Computed values

We ran r²SCAN on Hf3ScTi4Sb4 (I4mm, No. 107) (remark: without LO-TO splitting) and found that its highest phonon wavenumber at q = 0 (without LO–TO splitting) is 314 1/cm.
We ran SevenNet-0+D3(BJ) (machine-learned potential) on AgZn2InO4 (I-42m, No. 121) (remark: without LO-TO splitting) and found that its highest phonon wavenumber at q = 0 (without LO–TO splitting) is 542 1/cm.
When VCu (Pm-3m, No. 221) (at the lattice parameters of VRu) is calculated with PBEsol (remark: without LO-TO splitting), the highest phonon wavenumber at q = 0 (without LO–TO splitting) is 170 1/cm.
We ran PBEsol on BeZnTe2 (P-4m2) (+0.75% uniaxial strain along [001]) (remark: without LO-TO splitting) and found that its highest phonon wavenumber at q = 0 (without LO–TO splitting) is 477 1/cm.
When K2YSbTe4 (P2/m) is calculated with r²SCAN (remark: without LO-TO splitting), the highest phonon wavenumber at q = 0 (without LO–TO splitting) is 173 1/cm.
We ran r²SCAN on YTaO4 (Cmc21) (remark: without LO-TO splitting) and found that its highest phonon wavenumber at q = 0 (without LO–TO splitting) is 890 1/cm. Measurements on YTaO4 (M fergusonite (monoclinic)) find a highest zone-centre phonon of 825 cm⁻¹ (Raman-active modes only, Raman spectroscopy).
When Sn3S4Se2 (C2/m, No. 12) is calculated with r²SCAN+D3(BJ) (remark: without LO-TO splitting), the highest phonon wavenumber at q = 0 (without LO–TO splitting) is 327 1/cm.
We ran HSE06 on Hg2Ag3 (C2/m, No. 12) (remark: without LO-TO splitting) and found that its highest phonon wavenumber at q = 0 (without LO–TO splitting) is 120 1/cm.
We ran HSE06 on MgLa2VO6 (R-3, No. 148) (remark: without LO-TO splitting) and found that its highest phonon wavenumber at q = 0 (without LO–TO splitting) is 744 1/cm.
When SnSi6C (Pm, No. 6) is calculated with PET-OMat-S (machine-learned potential) (remark: without LO-TO splitting), the highest phonon wavenumber at q = 0 (without LO–TO splitting) is 708 1/cm.
We ran PBEsol on Na2LiRhH6 (P-3m1, No. 164) (under biaxial strain of -1.6% in the (0001) plane) (remark: without LO-TO splitting) and found that its highest phonon wavenumber at q = 0 (without LO–TO splitting) is 1896 1/cm.
When ordered SnS0.25Se0.75 (Pmmm, No. 47) is calculated with r²SCAN (remark: without LO-TO splitting), the highest phonon wavenumber at q = 0 (without LO–TO splitting) is 170 1/cm.